Computed values

Ba<sub>2</sub>Cu<sub>2</sub>Cd<sub>2</sub>S<sub>5</sub> in C2/m, no. 12
functional: r2SCAN + spin-orbit coupling
magnitude of the valence-band spin splitting: 0.00 meV
valence-band spin-splitting coefficient α: 0.00 eV Å
CB spin splitting: 0.00 meV
coefficient α of the linear-in-k spin splitting in the conduction band: 0.00 eV Å

NaPbO(AsO<sub>4</sub>) in C2/c, no. 15
functional: r2SCAN + spin-orbit coupling
magnitude of the valence-band spin splitting: 0.00 meV
valence-band spin-splitting coefficient α: 0.00 eV Å
CB spin splitting: 0.00 meV
coefficient α of the linear-in-k spin splitting in the conduction band: 0.00 eV Å

KCu<sub>2</sub>NbSe<sub>4</sub> in Ama2, no. 40
functional: r2SCAN + spin-orbit coupling
magnitude of the valence-band spin splitting: 0.00 meV
CB spin splitting: 1 meV

CaAg<sub>2</sub>SnBr<sub>6</sub> in R-3, no. 148
functional: r2SCAN + spin-orbit coupling
magnitude of the valence-band spin splitting: 0.00 meV
valence-band spin-splitting coefficient α: 0.00 eV Å
CB spin splitting: 0.00 meV
coefficient α of the linear-in-k spin splitting in the conduction band: 0.00 eV Å

Sr2CoH5 in I4mm
functional: r2SCAN + spin-orbit coupling
magnitude of the valence-band spin splitting: 3 meV
CB spin splitting: 13 meV

Li<sub>7</sub>VAs<sub>4</sub> in C2/c, no. 15
functional: r2SCAN + spin-orbit coupling
magnitude of the valence-band spin splitting: 0.00 meV
valence-band spin-splitting coefficient α: 0.00 eV Å
CB spin splitting: 0.00 meV
coefficient α of the linear-in-k spin splitting in the conduction band: 0.00 eV Å

PdSCl<sub>4</sub> in C2/c, no. 15
functional: r2SCAN + spin-orbit coupling
magnitude of the valence-band spin splitting: 0.00 meV
valence-band spin-splitting coefficient α: 0.00 eV Å
CB spin splitting: 0.00 meV
coefficient α of the linear-in-k spin splitting in the conduction band: 0.00 eV Å

C<sub>7</sub>H<sub>12</sub>AgBrN<sub>2</sub>O<sub>7</sub>S in P-1, no. 2
functional: r2SCAN + spin-orbit coupling
magnitude of the valence-band spin splitting: 0.00 meV
valence-band spin-splitting coefficient α: 0.00 eV Å
CB spin splitting: 0.00 meV
coefficient α of the linear-in-k spin splitting in the conduction band: 0.00 eV Å

CsVS<sub>2</sub> in C2/c, no. 15
functional: r2SCAN + spin-orbit coupling
magnitude of the valence-band spin splitting: 0.00 meV
valence-band spin-splitting coefficient α: 0.00 eV Å
CB spin splitting: 0.00 meV
coefficient α of the linear-in-k spin splitting in the conduction band: 0.00 eV Å

K<sub>2</sub>TlTaO<sub>4</sub> in Fmm2, no. 42
functional: r2SCAN + spin-orbit coupling
magnitude of the valence-band spin splitting: 0.00 meV
CB spin splitting: 280 meV

CsRbAu<sub>2</sub> in Amm2, no. 38
functional: r2SCAN + spin-orbit coupling
magnitude of the valence-band spin splitting: 88 meV
CB spin splitting: 35 meV

Sr<sub>2</sub>ScGaS<sub>5</sub> in Cmc2<sub>1</sub>, no. 36
functional: r2SCAN + spin-orbit coupling
magnitude of the valence-band spin splitting: 0.00 meV
CB spin splitting: 0.00 meV

C<sub>12</sub>H<sub>22</sub>CaO<sub>14</sub> in C2, no. 5
functional: r2SCAN + spin-orbit coupling
magnitude of the valence-band spin splitting: 0.00 meV
CB spin splitting: 0.00 meV

Li10N3Br in P-6m2
functional: r2SCAN + spin-orbit coupling
magnitude of the valence-band spin splitting: 9 meV
CB spin splitting: 0.00 meV

Mg(IO<sub>3</sub>)<sub>2</sub> in P2<sub>1</sub>, no. 4
functional: r2SCAN + spin-orbit coupling
magnitude of the valence-band spin splitting: 12 meV
CB spin splitting: 200 meV
coefficient α of the linear-in-k spin splitting in the conduction band: 1.0 eV Å

Cs2SiBrCl5 in I4mm
functional: r2SCAN + spin-orbit coupling
magnitude of the valence-band spin splitting: 0.00 meV
CB spin splitting: 0.00 meV